Computed values

DFT-HSE06 run on mazorite (Ba3(PO4)2) finished: calculated minimum direct band gap = 7.03 eV, calculated electronic band gap E_g with SOC included = 6.98 eV
DFT-r2SCAN run on tetragonal CaZr4Ir5 (space group P4/mmm) finished: N(E_F) with SOC = 0.66 per eV per atom, spin-orbit-corrected cohesive energy E_coh = 6.44 eV per atom